Relaxed structures from a DFT study of interstitial O near the interface of ZrO2/SiO2 on Si(001)

They can include metastable forms and reference structures, such as a clean host or a free molecule. Learned potentials proposed many of the starting structures, and made any amorphous part.

A periodic cell (H4O131Si122Zr33, charge -2), relaxed in r2SCAN:
290
Lattice="10.8885 0 0 0 10.8885 0 1.0815 -0.3679 38.1182" pbc="T T T"
O 3.075 8.256 0.006
O 2.862 2.746 0.122
Si 1.592 1.761 0.348
O 8.328 8.111 0.344
Si 9.462 9.267 0.294
Si 4.065 3.819 0.362
Si 2.056 7.035 0.367
Si 7.186 6.968 0.482
Si 4.149 9.399 0.464
Si 7.602 1.739 0.624
Si 9.212 3.569 0.624
Si 0.274 8.126 1.534
Si 2.825 0.066 1.6
Si 5.707 2.707 1.667
Si 8.539 -0.011 1.819
Si 3.046 5.439 1.753
Si 8.306 5.372 1.789
Si 5.657 8.184 1.789
Si 0.13 2.746 1.862
Si 4.287 1.342 2.998
Si 9.802 6.77 2.992
Si 1.555 9.515 2.996
Si 1.58 4.137 3.095
Si 7.056 9.546 3.102
Si 9.843 1.287 3.247
Si 6.956 4.061 3.16
Si 4.357 6.787 3.157
Si 5.64 -0.001 4.42
Si 2.955 2.718 4.397
Si 8.435 8.133 4.395
Si 2.93 8.176 4.406
Si 8.381 2.689 4.469
Si 5.671 5.432 4.541
Si 0.223 5.469 4.455
Si 0.303 10.808 4.526
Si 1.643 1.348 5.82
Si 7.002 1.343 5.805
Si 4.276 4.06 5.825
Si 9.755 4.073 5.807
Si 1.582 6.825 5.798
Si 7.082 6.801 5.824
Si 4.302 9.515 5.799
Si 9.762 9.474 5.819
Si 8.382 -0.028 7.136
Si 2.977 -0.006 7.199
Si 0.238 2.703 7.157
Si 5.659 2.708 7.166
Si 8.412 5.425 7.197
Si 2.928 5.452 7.153
Si 0.226 8.135 7.192
Si 5.684 8.158 7.161
Si 9.736 1.336 8.503
Si 1.583 4.092 8.518
Si 7.018 4.058 8.532
Si 4.313 6.782 8.52
Si 1.589 9.504 8.532
Si 7.048 9.519 8.529
Si 4.34 1.357 8.558
Si 9.764 6.785 8.569
Si 5.716 -0.002 9.9
Si 11.074 -0.045 9.863
Si 8.367 2.68 9.884
Si 2.974 2.762 9.869
Si 5.664 5.42 9.896
Si 11.116 5.416 9.916
Si 2.97 8.154 9.888
Si 8.385 8.152 9.911
Si 1.578 1.358 11.108
Si 9.701 4.058 11.231
Si 4.371 9.512 11.231
Si 7.045 1.333 11.322
Si 4.334 4.08 11.31
Si 1.603 6.794 11.251
Si 7.006 6.79 11.259
Si 9.722 9.512 11.302
Si 2.984 0.063 12.437
Si 11.076 2.631 12.473
Si 8.353 5.432 12.615
Si 2.98 5.489 12.644
Si 11.126 8.146 12.613
Si 8.345 -0.064 12.734
Si 5.694 2.702 12.698
Si 5.694 8.156 12.667
Si 1.544 4.017 13.754
Si 1.684 9.582 13.779
Si 4.292 1.288 13.974
Si 9.797 1.301 13.968
Si 9.747 6.789 13.969
Si 7.025 4.094 14.077
Si 4.268 6.894 14.086
Si 7.014 9.456 14.192
Si 2.635 2.493 15.114
Si 10.952 5.16 15.117
Si 0.568 0.154 15.199
Si 8.739 2.938 15.241
Si 3.289 8.748 15.26
Si 5.107 10.375 15.282
Si 5.856 5.74 15.362
Si 8.253 7.822 15.497
O 1.579 1.359 15.642
O 9.859 4.058 15.71
O 7.072 6.739 15.8
H 0.856 5.791 16.194
O 3.056 3.304 16.453
O 8.193 2.162 16.567
O 11.205 10.213 16.591
H 5.384 -0.083 16.682
O 2.496 8.624 16.718
O 5.106 5.398 16.764
O 8.926 8.09 16.971
Si 1.292 9.337 17.576
O 6.485 3.549 17.896
Si 2.584 3.362 18.007
O 10.025 5.902 18.004
Si 7.864 2.711 18.064
O 1.066 3.975 18.103
Si 5.317 4.636 18.173
Si 9.786 7.492 18.231
O 11.235 8.216 18.249
O 9.232 3.469 18.532
O 2.65 1.878 18.611
O 3.83 4.184 18.672
Si 10.503 4.497 18.694
O 1.975 10.246 18.715
O 7.437 1.51 19.023
O 5.947 5.561 19.333
Si 2.063 0.733 19.584
O 8.995 7.752 19.637
O 11.448 1.224 19.956
O 6.634 10.091 20.025
O 10.742 4.768 20.25
Si 7.519 0.548 20.317
O 9.114 0.256 20.481
O 2.951 0.545 20.904
Si 6.397 5.199 20.86
Si 10.375 1.019 21.132
O 7.843 4.535 21.088
Si 9.202 8.019 21.241
Zr 5.958 8.819 21.389
O 5.301 4.158 21.484
O 6.393 6.677 21.537
O 10.414 8.955 21.546
O 7.065 1.216 21.7
O 3.261 5.733 21.729
O 10.032 2.425 21.918
Zr 9.735 4.474 21.892
O 4.099 8.212 21.86
O 9.322 6.612 22.083
O 7.878 8.624 22.063
O 2.88 3.119 22.194
O 1.52 7.629 22.231
Si 3.909 4.346 22.26
O 10.999 0.269 22.424
Si 3.005 7.162 22.434
O 5.307 10.325 22.635
Zr 3.18 1.016 22.847
O 11.319 4.819 23.204
Zr 0.666 9.195 23.189
O 2.548 9.924 23.327
Zr 7.604 6.676 23.4
Zr 6.591 0.856 23.623
O 4.917 1.985 23.656
O 1.611 1.802 23.809
O 3.863 4.577 23.911
O 6.473 5.049 23.866
O 8.872 4.891 23.976
O 5.884 7.669 24.048
Zr 10.437 1.524 24.091
O 8.422 1.991 24.058
O 3.357 7.199 24.096
Zr 1.854 3.822 24.248
Zr 4.408 9.217 24.223
O 8.763 7.487 24.843
O 11.482 7.811 24.763
O 10.633 10.583 24.838
Zr 10.431 6.015 24.858
O 6.224 10.158 24.958
O 3.693 0.327 25.081
Zr 7.514 3.632 25.099
Zr 5.041 5.953 25.063
O 10.999 3.107 25.339
O 6.595 1.685 25.623
O 1.399 5.464 25.579
Zr 4.545 2.221 25.812
O 2.719 3.031 26.008
O 5.6 4.025 25.991
O 3.721 8.761 26.121
Zr 2.153 7.298 26.158
O 6.728 6.285 26.352
O 3.787 6.014 26.627
O 8.565 9.798 26.614
O 9.783 6.014 26.717
Zr 6.744 -0.221 26.886
Zr 8.292 7.629 26.876
Zr 10.484 10.424 26.93
O 1.454 0.802 26.95
O 8.039 3.783 26.961
O 1.271 9.125 26.971
Zr 3 10.479 26.995
O 9.931 1.489 27.129
Zr 0.949 2.756 27.297
O 4.701 0.846 27.374
O 6.452 8.791 27.618
Zr 6.517 4.923 27.984
O 9.985 7.996 28.105
O 1.951 6.89 28.213
O 7.306 1.142 28.282
O 10.403 3.959 28.322
O 4.905 3.715 28.522
O 2.251 3.771 28.51
Zr 8.897 2.522 28.557
O 7.991 6.293 28.642
Zr 3.414 5.444 28.674
Zr 9.914 5.89 28.927
O 5.249 6.393 28.972
O 2.726 9.757 28.96
O 10.607 10.37 29.01
Zr 0.842 8.536 29.118
Zr 5.649 1.903 29.36
O 7.348 3.583 29.442
O 0.899 1.898 29.509
Zr 5.814 8.352 29.513
O 5.375 10.457 29.672
O 3.725 1.525 30.011
O 11.05 6.98 30.249
Zr 2.359 2.941 30.448
O 7.527 8.522 30.372
O 9.228 1.862 30.454
O 3.022 5.018 30.592
Zr 3.589 10.388 30.618
Zr 10.866 0.512 30.747
O 9.472 4.727 30.855
O 4.346 8.485 30.946
O 0.948 9.414 31.028
O 6.092 2.2 31.194
Zr 7.771 3.157 31.619
O 1.933 0.955 31.794
O 0.967 3.776 31.767
Si 7.694 8.51 31.982
Si 10.475 4.574 32.097
O 7.004 4.904 32.279
O 9.112 7.887 32.318
Zr 11.103 7.97 32.342
O 9.868 -0.02 32.426
O 2.357 7.299 32.394
O 6.405 7.616 32.519
O 3.395 3.446 32.613
Zr 2.396 5.264 32.632
O 7.402 9.991 32.55
O 11.143 5.896 32.753
O 3.21 9.903 32.784
O 7.927 1.713 32.991
Zr 4.057 7.993 33.077
Si 8.437 0.208 33.158
Si 2.669 0.478 33.201
O 9.713 3.679 33.242
O 4.704 6.024 33.151
Si 6.361 6.052 33.177
O 4.12 1.196 33.41
Si 4.102 2.757 33.884
O 11.114 8.678 34.179
O 5.478 3.448 34.317
O 1.735 0.696 34.488
O 7.177 6.363 34.53
O 2.374 5.368 34.582
O 8.414 -0.081 34.776
Si 10.051 3.527 34.88
O 3.408 7.744 34.977
O 11.603 3.057 35.115
O 3.238 2.709 35.266
Si 1.83 1.969 35.523
O 9.339 2.237 35.517
O 7.667 4.238 35.473
O 9.855 5.003 35.48
O 9.236 7.345 35.546
Si 8.371 5.848 35.611
Si 2.455 6.581 35.633
Si 10.658 8.08 35.616
Si 6.372 3.379 35.677
Si 8.22 1.131 35.815
O 6.742 1.803 35.869
O 11.88 7.107 36.068
O 10.704 9.237 36.828
O 1.856 1.336 37.033
O 5.581 3.914 36.997
O 2.963 5.936 37.053
O 7.798 6.05 37.176
O 8.466 0.588 37.319
H 10.802 3.598 37.415
H 5.903 9.598 37.384

A periodic cell (H4O131Si122Zr33), relaxed in r2SCAN:
290
Lattice="10.8885 0 0 0 10.8885 0 1.0815 -0.3679 38.1182" pbc="T T T"
O 2.842 2.735 0.165
O 8.324 8.093 0.228
Si 4.053 3.825 0.31
Si 9.462 9.254 0.306
Si 1.582 1.732 0.425
Si 2.007 7.027 0.405
Si 4.103 9.372 0.441
Si 7.198 6.957 0.523
Si 7.463 1.738 0.557
Si 9.155 3.534 0.587
Si 2.82 0.043 1.622
Si 0.243 8.123 1.571
Si 8.474 0.004 1.739
Si 5.674 2.75 1.688
Si 3.037 5.439 1.738
Si 8.304 5.349 1.799
Si 5.631 8.181 1.769
Si 0.078 2.746 1.861
Si 4.261 1.356 3.002
Si 9.777 6.764 3.012
Si 1.53 9.517 3.016
Si 1.551 4.137 3.079
Si 7.029 9.556 3.074
Si 9.774 1.281 3.215
Si 6.928 4.083 3.18
Si 4.339 6.788 3.151
Si 5.622 0.009 4.41
Si 2.917 2.721 4.395
Si 8.4 8.143 4.388
Si 2.909 8.175 4.408
Si 8.345 2.69 4.468
Si 0.211 5.469 4.458
Si 0.25 10.82 4.511
Si 5.643 5.449 4.554
Si 6.975 1.347 5.808
Si 1.599 1.355 5.811
Si 4.244 4.064 5.821
Si 9.731 4.075 5.801
Si 1.563 6.829 5.803
Si 7.053 6.818 5.829
Si 4.281 9.525 5.791
Si 9.73 9.479 5.815
Si 8.357 -0.021 7.137
Si 2.946 0.003 7.185
Si 0.21 2.712 7.159
Si 5.63 2.715 7.163
Si 8.39 5.434 7.189
Si 2.906 5.457 7.157
Si 11.09 8.143 7.187
Si 5.658 8.173 7.165
Si 9.711 1.345 8.503
Si 1.558 4.101 8.519
Si 6.994 4.068 8.524
Si 4.289 6.793 8.52
Si 1.565 9.514 8.526
Si 7.024 9.531 8.532
Si 4.309 1.365 8.551
Si 9.74 6.793 8.565
Si 5.69 0.012 9.898
Si 11.052 -0.035 9.859
Si 8.343 2.693 9.881
Si 2.951 2.771 9.867
Si 5.645 5.432 9.892
Si 11.094 5.429 9.915
Si 2.946 8.166 9.885
Si 8.364 8.163 9.909
Si 1.556 1.368 11.106
Si 9.679 4.071 11.228
Si 4.349 9.523 11.229
Si 7.022 1.346 11.319
Si 4.314 4.091 11.306
Si 1.581 6.808 11.25
Si 6.985 6.802 11.256
Si 9.702 9.524 11.3
Si 2.964 0.075 12.435
Si 11.056 2.644 12.469
Si 8.335 5.448 12.613
Si 2.962 5.502 12.639
Si 11.107 8.162 12.613
Si 8.326 -0.049 12.732
Si 5.675 2.717 12.694
Si 5.676 8.17 12.664
Si 1.526 4.03 13.748
Si 1.665 9.598 13.782
Si 4.275 1.3 13.968
Si 9.78 1.315 13.968
Si 9.729 6.805 13.969
Si 7.009 4.109 14.072
Si 4.25 6.907 14.083
Si 6.997 9.471 14.191
Si 2.622 2.508 15.106
Si 10.937 5.175 15.111
Si 0.555 0.176 15.201
Si 8.726 2.96 15.235
Si 3.275 8.761 15.257
Si 5.089 10.389 15.278
Si 5.846 5.758 15.353
Si 8.238 7.839 15.498
O 1.565 1.382 15.652
O 9.844 4.077 15.721
O 7.058 6.756 15.807
H 0.841 5.805 16.19
O 3.058 3.324 16.444
O 8.18 2.19 16.571
O 11.195 10.238 16.601
H 5.364 -0.067 16.679
O 2.485 8.637 16.723
O 5.102 5.413 16.763
O 8.907 8.104 16.984
Si 1.282 9.354 17.571
O 6.487 3.578 17.938
Si 2.589 3.384 17.992
O 10.023 5.922 18.02
Si 7.865 2.737 18.062
O 1.069 3.99 18.107
Si 5.31 4.662 18.17
Si 9.779 7.513 18.231
O 11.222 8.244 18.266
O 2.66 1.9 18.605
O 9.234 3.485 18.551
O 3.827 4.205 18.678
Si 10.507 4.512 18.679
O 1.97 10.257 18.724
O 7.453 1.536 19.036
O 5.926 5.597 19.342
Si 2.063 0.755 19.558
O 8.999 7.758 19.661
O 11.453 1.256 19.948
O 6.639 10.121 20.038
O 10.746 4.774 20.25
Si 7.53 0.577 20.319
O 9.119 0.262 20.505
O 2.946 0.575 20.898
Si 6.383 5.221 20.853
Si 10.388 1.032 21.12
O 7.837 4.578 21.112
Si 9.205 8.025 21.255
Zr 5.97 8.838 21.371
O 5.307 4.169 21.497
O 6.364 6.686 21.566
O 10.399 8.974 21.593
O 7.077 1.24 21.713
O 3.272 5.765 21.744
O 10.031 2.426 21.934
Zr 9.734 4.484 21.865
O 4.12 8.249 21.959
O 9.339 6.625 22.121
O 7.866 8.618 22.073
O 2.877 3.15 22.208
Si 3.916 4.372 22.26
O 1.533 7.661 22.257
O 11.038 0.291 22.412
Si 3.013 7.182 22.465
O 5.329 10.339 22.647
Zr 3.181 1.032 22.817
O 11.314 4.825 23.205
Zr 0.679 9.23 23.195
Zr 7.594 6.659 23.392
O 2.569 9.966 23.369
Zr 6.593 0.878 23.618
O 4.904 1.983 23.686
O 1.627 1.813 23.817
O 3.875 4.596 23.917
O 6.479 5.035 23.921
O 8.872 4.89 24.002
Zr 10.442 1.546 24.05
O 8.424 2.016 24.087
O 3.346 7.206 24.133
O 5.889 7.646 24.115
Zr 1.868 3.835 24.226
Zr 4.43 9.219 24.229
Zr 10.439 6.036 24.82
O 11.469 7.85 24.784
O 10.65 10.619 24.85
O 8.736 7.479 24.861
O 6.254 10.16 24.965
Zr 7.535 3.642 25.137
Zr 5.039 5.955 25.085
O 3.734 0.321 25.183
O 11.001 3.102 25.337
O 6.602 1.693 25.648
O 1.393 5.481 25.56
Zr 4.553 2.224 25.84
O 2.724 3.04 25.993
O 5.607 4.034 26.05
Zr 2.143 7.319 26.14
O 3.732 8.759 26.145
O 6.715 6.29 26.436
O 3.769 6.032 26.637
O 8.605 9.788 26.622
O 9.795 6.019 26.703
Zr 6.806 -0.21 26.864
Zr 8.308 7.612 26.877
Zr 10.524 10.424 26.928
O 1.49 0.801 27.013
O 8.017 3.763 27.046
O 1.304 9.143 27.017
Zr 3.05 10.474 27.037
O 9.943 1.481 27.151
Zr 0.95 2.752 27.245
O 4.737 0.89 27.475
O 6.491 8.842 27.691
Zr 6.516 4.925 28.02
O 9.997 7.989 28.125
O 1.875 6.859 28.196
O 7.298 1.141 28.324
O 10.415 3.95 28.33
O 2.269 3.76 28.459
Zr 8.919 2.503 28.559
O 4.924 3.663 28.581
Zr 3.371 5.474 28.638
O 8.044 6.206 28.676
Zr 9.985 5.904 28.882
O 5.223 6.401 28.993
O 2.834 9.668 29.021
O 10.624 10.367 29.046
Zr 0.857 8.55 29.144
Zr 5.629 1.877 29.367
O 0.875 1.898 29.55
Zr 5.792 8.341 29.548
O 7.314 3.478 29.567
O 5.43 10.515 29.831
O 3.732 1.512 30.042
O 11.058 7 30.285
Zr 2.352 2.969 30.376
O 9.243 1.876 30.476
O 2.904 5.12 30.533
O 7.413 8.217 30.547
Zr 3.611 10.371 30.699
Zr 10.879 0.511 30.8
O 9.569 4.683 30.908
O 4.464 8.507 31.101
O 0.972 9.413 31.065
O 5.867 2.499 31.434
Zr 7.931 3.274 31.588
O 1.943 0.922 31.802
O 1.078 3.728 31.853
Si 10.606 4.56 32.127
Si 7.72 8.453 32.117
O 3.555 3.408 32.268
O 7.085 4.979 32.257
O 2.445 7.251 32.448
O 9.187 7.917 32.407
Zr 11.187 7.939 32.353
O 9.875 0.105 32.539
O 7.454 10.007 32.454
Si 4.862 2.592 32.717
Zr 2.563 5.213 32.654
O 7.845 1.758 32.849
O 11.247 5.874 32.8
O 3.165 9.861 32.895
O 6.534 7.633 32.957
Si 8.381 0.277 33.148
O 4.262 1.114 33.062
Si 2.736 0.508 33.18
O 4.76 5.971 33.179
Zr 4.092 8.007 33.19
O 9.819 3.671 33.273
Si 6.404 5.982 33.291
O 5.501 3.234 34.078
O 11.21 8.75 34.168
O 1.931 0.816 34.512
O 2.45 5.273 34.608
O 7.207 5.863 34.701
O 8.072 0.048 34.752
Si 10.199 3.553 34.888
O 3.424 7.666 35.05
O 11.728 3.083 35.201
O 3.466 2.635 35.517
O 9.633 4.912 35.514
O 9.268 7.471 35.453
Si 1.993 1.997 35.631
O 9.452 2.262 35.554
O 8.018 2.621 35.583
Si 5.076 2.751 35.594
Si 10.756 8.154 35.591
Si 8.486 6.069 35.684
Si 2.452 6.494 35.661
Si 7.468 1.071 35.84
O 5.852 1.318 35.811
O 11.829 7.001 35.96
O 5.496 3.736 36.824
O 10.797 9.233 36.832
O 1.865 1.292 37.084
O 2.878 5.882 37.106
O 7.85 6.003 37.175
O 7.985 0.637 37.299
H 5.831 9.555 37.338
H 10.782 3.622 37.413
O 4.099 7.869 38.094

A periodic cell (H4O131Si122Zr33), relaxed in r2SCAN:
290
Lattice="10.8885 0 0 0 10.8885 0 1.0815 -0.3679 38.1182" pbc="T T T"
O 2.91 2.704 0.197
Si 4.087 3.833 0.307
O 8.405 8.124 0.259
Si 9.543 9.289 0.336
Si 2.075 7.026 0.39
Si 1.669 1.685 0.478
Si 4.173 9.367 0.451
Si 7.574 1.787 0.617
Si 7.303 6.967 0.568
Si 9.262 3.548 0.671
Si 0.321 8.131 1.579
Si 2.908 0.022 1.671
Si 5.736 2.774 1.688
Si 3.09 5.443 1.746
Si 8.541 0.015 1.778
Si 5.699 8.175 1.78
Si 0.175 2.726 1.912
Si 8.398 5.367 1.857
Si 4.343 1.366 3.021
Si 9.865 6.785 3.048
Si 1.601 9.507 3.047
Si 1.628 4.14 3.11
Si 7.093 9.556 3.094
Si 6.991 4.09 3.2
Si 4.403 6.782 3.161
Si 9.845 1.278 3.257
Si 5.691 0.012 4.432
Si 2.992 2.723 4.419
Si 2.978 8.167 4.432
Si 8.467 8.15 4.413
Si 8.408 2.693 4.491
Si 0.284 5.471 4.487
Si 0.319 10.811 4.542
Si 5.705 5.451 4.574
Si 7.04 1.348 5.831
Si 1.664 1.357 5.831
Si 4.31 4.067 5.845
Si 9.791 4.081 5.821
Si 1.631 6.828 5.831
Si 7.114 6.822 5.846
Si 4.343 9.528 5.809
Si 9.792 9.48 5.844
Si 3.004 0.003 7.204
Si 8.418 -0.019 7.161
Si 0.268 2.712 7.176
Si 5.69 2.715 7.184
Si 8.446 5.436 7.208
Si 2.968 5.454 7.183
Si 0.261 8.14 7.209
Si 5.717 8.176 7.183
Si 9.768 1.348 8.523
Si 1.612 4.101 8.537
Si 7.049 4.07 8.543
Si 4.346 6.796 8.539
Si 1.619 9.516 8.544
Si 4.363 1.367 8.569
Si 9.793 6.794 8.584
Si 7.078 9.534 8.55
Si 5.74 0.012 9.913
Si 11.104 -0.035 9.878
Si 8.393 2.693 9.897
Si 3.001 2.77 9.884
Si 5.696 5.431 9.91
Si 11.144 5.427 9.93
Si 2.997 8.166 9.902
Si 8.415 8.164 9.925
Si 1.605 1.369 11.124
Si 9.725 4.073 11.242
Si 4.395 9.527 11.242
Si 7.068 1.348 11.334
Si 4.36 4.092 11.321
Si 1.626 6.808 11.263
Si 7.032 6.805 11.271
Si 9.748 9.525 11.316
Si 3.01 0.076 12.452
Si 11.097 2.644 12.481
Si 8.379 5.45 12.625
Si 11.149 8.159 12.627
Si 8.367 -0.05 12.744
Si 5.717 2.715 12.709
Si 3.002 5.501 12.651
Si 5.716 8.172 12.674
Si 1.561 4.032 13.759
Si 1.704 9.598 13.791
Si 4.316 1.303 13.989
Si 9.815 1.319 13.977
Si 9.767 6.806 13.985
Si 7.046 4.114 14.08
Si 4.285 6.913 14.089
Si 7.03 9.474 14.2
Si 2.651 2.506 15.115
Si 10.973 5.174 15.126
Si 0.586 0.173 15.205
Si 8.759 2.963 15.242
Si 3.306 8.761 15.273
Si 5.125 10.387 15.297
Si 5.874 5.761 15.356
Si 8.262 7.841 15.5
O 1.6 1.373 15.661
O 9.881 4.073 15.734
O 7.087 6.754 15.818
H 0.879 5.801 16.206
O 3.064 3.331 16.453
O 8.194 2.194 16.57
O 11.214 10.229 16.598
H 5.406 -0.073 16.698
O 2.505 8.631 16.734
O 5.108 5.418 16.755
O 8.926 8.119 16.984
Si 1.296 9.347 17.575
O 6.482 3.579 17.926
Si 2.587 3.389 17.999
O 10.025 5.926 18.012
Si 7.861 2.741 18.057
O 1.066 3.991 18.118
Si 5.306 4.664 18.162
Si 9.787 7.516 18.23
O 11.234 8.242 18.274
O 2.66 1.906 18.611
O 9.224 3.492 18.557
O 3.824 4.215 18.678
Si 10.501 4.517 18.68
O 1.976 10.259 18.725
O 7.439 1.538 19.023
O 5.92 5.599 19.334
Si 2.052 0.759 19.556
O 8.989 7.756 19.651
O 11.435 1.259 19.927
O 6.618 10.122 20.018
Si 7.51 0.577 20.304
O 10.726 4.787 20.251
O 9.1 0.265 20.492
O 2.923 0.579 20.901
Si 6.347 5.221 20.852
Si 10.37 1.038 21.1
O 7.799 4.58 21.121
Si 9.169 8.026 21.246
Zr 5.933 8.842 21.348
O 5.263 4.171 21.485
O 6.318 6.687 21.561
O 10.352 8.988 21.589
O 7.051 1.239 21.697
O 3.23 5.768 21.733
O 10.004 2.43 21.917
Zr 9.702 4.492 21.858
O 4.083 8.252 21.952
O 9.302 6.629 22.114
O 7.824 8.616 22.055
O 2.826 3.156 22.199
Si 3.871 4.373 22.249
O 1.493 7.669 22.233
O 11.031 0.304 22.391
Si 2.97 7.186 22.45
O 5.304 10.334 22.627
Zr 3.128 1.04 22.821
O 11.271 4.841 23.201
Zr 11.526 9.233 23.18
Zr 7.55 6.659 23.379
O 2.528 9.964 23.356
Zr 6.551 0.884 23.598
O 4.864 1.991 23.659
O 1.578 1.83 23.82
O 3.831 4.596 23.908
O 6.434 5.038 23.912
Zr 10.397 1.558 24.026
O 8.827 4.895 23.992
O 8.379 2.027 24.068
O 3.299 7.207 24.119
O 5.847 7.646 24.109
Zr 1.821 3.849 24.223
Zr 4.389 9.219 24.203
Zr 10.386 6.037 24.823
O 11.42 7.846 24.764
O 10.585 10.623 24.813
O 8.688 7.482 24.851
O 6.199 10.17 24.95
O 3.68 0.342 25.145
Zr 7.49 3.647 25.128
Zr 4.991 5.96 25.075
O 10.942 3.12 25.324
O 6.555 1.7 25.629
O 1.342 5.487 25.565
Zr 4.501 2.237 25.811
O 2.674 3.048 25.985
O 5.559 4.04 26.04
Zr 2.095 7.332 26.125
O 3.679 8.778 26.122
O 6.661 6.296 26.427
O 3.721 6.046 26.627
O 8.546 9.795 26.6
O 9.728 6.017 26.704
Zr 6.747 -0.202 26.846
Zr 8.248 7.621 26.861
Zr 10.466 10.44 26.89
O 1.418 0.817 26.961
O 7.962 3.776 27.038
O 1.238 9.151 26.982
Zr 2.979 10.492 26.998
O 9.873 1.494 27.123
Zr 0.885 2.765 27.234
O 4.671 0.902 27.445
O 6.441 8.845 27.675
Zr 6.454 4.931 28.01
O 9.929 7.984 28.113
O 1.831 6.886 28.186
O 7.227 1.15 28.303
O 2.202 3.778 28.434
O 10.342 3.962 28.352
Zr 8.854 2.501 28.544
O 4.854 3.686 28.568
Zr 3.315 5.488 28.63
O 7.963 6.231 28.686
Zr 9.9 5.911 28.883
O 5.172 6.408 28.99
O 2.735 9.716 28.982
O 10.56 10.368 28.997
Zr 11.672 8.547 29.123
Zr 5.553 1.89 29.338
O 11.689 1.904 29.496
Zr 5.768 8.344 29.534
O 7.245 3.475 29.55
O 5.372 10.528 29.8
O 3.648 1.533 30.004
O 10.963 7 30.278
Zr 2.255 2.988 30.355
O 9.168 1.867 30.455
O 2.789 5.134 30.506
O 7.373 8.301 30.576
Zr 3.55 10.394 30.641
Zr 10.816 0.501 30.745
O 9.447 4.648 31.012
O 4.366 8.499 31.009
O 11.767 9.408 31.033
O 5.784 2.475 31.402
Zr 7.846 3.246 31.574
O 1.847 0.94 31.793
O 0.978 3.737 31.837
O 3.444 3.399 32.22
Si 10.506 4.533 32.217
O 6.913 4.942 32.179
Si 7.622 8.425 32.169
O 9.782 0.013 32.418
O 2.289 7.287 32.441
Zr 11.076 7.954 32.352
O 9.078 7.878 32.483
Zr 2.436 5.233 32.619
O 7.34 9.949 32.633
Si 4.758 2.598 32.667
O 7.788 1.72 32.843
O 11.146 5.88 32.823
O 3.1 9.865 32.803
O 4.508 5.963 32.872
O 6.386 7.56 32.89
O 4.192 1.111 33.018
Si 8.354 0.243 33.14
Si 2.673 0.5 33.142
Si 6.113 5.917 33.128
Zr 3.984 8.026 33.091
O 9.821 3.614 33.393
O 5.392 3.283 34.001
O 11.22 8.812 34.154
O 1.954 0.705 34.538
O 2.425 5.231 34.601
O 7.851 5.418 34.636
O 8.352 0.121 34.77
O 6.422 5.758 34.756
Si 10.131 3.426 35.019
O 3.542 7.586 34.985
O 11.619 2.799 35.329
O 9.438 7.465 35.547
O 3.551 2.458 35.556
O 8.888 2.564 35.566
Si 5.163 2.792 35.556
Si 2.541 6.462 35.641
Si 10.884 8.235 35.614
O 6.293 1.61 35.699
Si 2.038 1.86 35.685
O 10.041 4.903 35.681
Si 7.9 1.288 35.792
Si 8.846 5.997 35.824
O 1.108 7.129 35.979
O 5.465 3.784 36.82
O 10.885 9.299 36.868
O 1.956 1.162 37.146
O 2.962 5.863 37.095
O 8.027 5.955 37.215
O 8.205 0.781 37.288
H 5.903 9.583 37.365
H 10.875 3.576 37.475
O 4.167 7.872 38.084
